DFT-PBEsol gives Fe3Sn in P63/mmc, no. 194 (+1% [1-100] uniaxial strain, lateral dimensions fixed) an avg. NN distance rNN of 2.500 Å, a shortest Sn–neighbor distance in the first coordination shell of 2.680 Å and a maximum first-shell bond length around tin of 2.721 Å.
DFT-r2SCAN gives Au3AgSn3 in Cm, no. 8 ((100)-plane biaxial strain: +1%, cell clamped out of plane) an avg. NN distance rNN of 2.798 Å, a shortest Sn–neighbor distance in the first coordination shell of 2.734 Å and a maximum first-shell bond length around tin of 3.270 Å.
DFT-PBEsol predicts that HfTaNbN3 in P3m1, no. 156 (with the lattice vectors of VTaNbN3) has an avg. NN distance rNN of 2.136 Å and an average distance from the Hf site to its 6 nearest neighbors of 2.156 Å.
DFT-HSE06 predicts that anatase TiO2 in I41/amd (+2.25% shear strain between [001] and [100]) has an avg. NN distance rNN of 1.928 Å, a shortest Ti–neighbor distance in the first coordination shell of 1.927 Å and a maximum first-shell bond length around titanium of 1.980 Å.
DFT-HSE06 gives BaPtO3 in Cmcm (on the lattice of SrPtO3) an avg. NN distance rNN of 2.111 Å and an average distance from the Ba site to its 8 nearest neighbors of 2.592 Å.
DFT-r2SCAN gives NbNi in Pmma, no. 51 (+2.4% [001] uniaxial strain, lateral dimensions fixed) an avg. NN distance rNN of 2.650 Å, a shortest Ni–neighbor distance in the first coordination shell of 2.650 Å and a maximum first-shell bond length around nickel of 2.927 Å.
DFT-r2SCAN predicts that AgCNS in C2/c (+4.5% shear strain between [100] and [010]) has an avg. NN distance rNN of 1.525 Å, a shortest Ag–neighbor distance in the first coordination shell of 2.109 Å and a maximum first-shell bond length around silver of 2.135 Å.
DFT-HSE06 predicts that AgAlSiTe4 in I-4, no. 82 (+2.4% [001] uniaxial strain, lateral dimensions fixed) has an avg. NN distance rNN of 2.594 Å, a shortest Ag–neighbor distance in the first coordination shell of 2.824 Å and a maximum first-shell bond length around silver of 2.824 Å.